compound & space group & case & method & remark & result \\
\hline
Mn5O8 & R-3m & N substituting for O (3-fold site), 1 in 16 & DFT (r2SCAN) & - & electronic DOS in a window of about ±0.4 eV centered on the Fermi energy 0.267 states/eV per atom; spin polarization P close to the Fermi level 3.69 %; total magnetic moment per cell 35.89 Bohr magnetons; maximum spin magnetic moment on a single atom 4.261 Bohr magnetons \\
V2Ru & P-3m1 & neutral V vacancy (next to 8 V), 36-atom cell & r2SCAN+SOC & doubtful: the average over energy may be far from the value at the Fermi level itself, and can even change the other way & electronic DOS in a window of about ±0.4 eV centered on the Fermi energy 0.712 states/eV per atom \\
Co$_{3}$Ir$_{3}$Rh$_{3}$Ta$_{2}$V & P$\bar{1}$, no. 2 & - & DFT (r2SCAN) & - & electronic DOS in a window of about ±0.4 eV centered on the Fermi energy 0.623 states/eV per atom; isotropic shear modulus μ (Hill approximation) 174.9 GPa; VRH-averaged elastic modulus E 438.7 GPa; VIrRhCo–TaIrRhCo mixing energy (Pmmm endmembers as reference) 12.38 meV/atom; ν (Hill average) 0.254; polycrystalline longitudinal sound velocity 5.904 km/s \\
AlGa$_{2}$HfNiRu$_{2}$Ti$_{2}$ & Amm2, no. 38 & - & rSCAN & - & electronic DOS in a window of about ±0.4 eV centered on the Fermi energy 0.585 states/eV per atom \\
GaMg$_{3}$Pd$_{12}$ & P4/mmm, no. 123 & - & DFT (r2SCAN) & - & electronic DOS in a window of about ±0.4 eV centered on the Fermi energy 0.785 states/eV per atom \\
La$_{4}$SbSe$_{3}$ & I4/mmm, no. 139 & Pb-for-Sb substitution (Pb$_{Sb}$), 1 out of 5 & r2SCAN+SOC & - & electronic DOS in a window of about ±0.4 eV centered on the Fermi energy 0.544 states/eV per atom \\
AgMg$_{3}$Pt$_{12}$ & P4/mmm, no. 123 & neutral N interstitial (N$_{i}$), 32 atoms/cell & optB88-vdW & - & electronic DOS in a window of about ±0.4 eV centered on the Fermi energy 0.715 states/eV per atom \\
PRuTi & P31m, no. 157 & - & DFT (PBEsol) & - & electronic DOS in a window of about ±0.4 eV centered on the Fermi energy 0.678 states/eV per atom \\
Al$_{3}$CoCuHf$_{3}$Rh & P$\bar{6}$, no. 174 & neutral Rh-on-Al antisite (Rh$_{Al}$), 27 atoms/cell & r2SCAN+SOC & - & electronic DOS in a window of about ±0.4 eV centered on the Fermi energy 0.476 states/eV per atom \\
TaZn$_{4}$Zr$_{5}$ & P4/mmm, no. 123 & neutral Ta-on-Zn antisite (Ta$_{Zn}$) (next to 6 Zn and 8 Zr), 40 atoms/cell & DFT (r2SCAN) & - & electronic DOS in a window of about ±0.4 eV centered on the Fermi energy 0.806 states/eV per atom \\
Co$_{4}$PdZr & F$\bar{4}$3m, no. 216 & - & r2SCAN+rVV10 & - & electronic DOS in a window of about ±0.4 eV centered on the Fermi energy 1.017 states/eV per atom; spin polarization P close to the Fermi level -63.38 %; maximum spin magnetic moment on a single atom 1.810 Bohr magnetons \\
AuCo$_{4}$Nb & F$\bar{4}$3m, no. 216 & neutral H interstitial (H$_{i}$), 24 atoms/cell & DFT (PBEsol) & - & electronic DOS in a window of about ±0.4 eV centered on the Fermi energy 1.276 states/eV per atom; spin polarization P close to the Fermi level -48.90 %; total magnetic moment per cell 11.04 Bohr magnetons; maximum spin magnetic moment on a single atom 0.959 Bohr magnetons \\
Al$_{4}$Ir$_{3}$Rh & I4/mmm, no. 139 & Zn-for-Al substitution (Zn$_{Al}$), 1 out of 16 & rev-vdW-DF2 & - & electronic DOS in a window of about ±0.4 eV centered on the Fermi energy 0.240 states/eV per atom \\
CGaNSc$_{3}$ & P$\bar{3}$m1, no. 164 & - & optB88-vdW & - & electronic DOS in a window of about ±0.4 eV centered on the Fermi energy 0.597 states/eV per atom \\
As$_{4}$NiPdSr$_{2}$ & Pm, no. 6 & - & DFT (PBEsol) & - & electronic DOS in a window of about ±0.4 eV centered on the Fermi energy 0.376 states/eV per atom \\
CInTiV & P6$_{3}$mc, no. 186 & neutral C vacancy (Vac$_{C}$), 32 atoms/cell & r2SCAN+D3(BJ)-ATM & doubtful: the cells may be in different spin or electronic states, so their differences needn't come from the stated change & electronic DOS in a window of about ±0.4 eV centered on the Fermi energy 0.527 states/eV per atom; total magnetic moment per cell 5.545 Bohr magnetons \\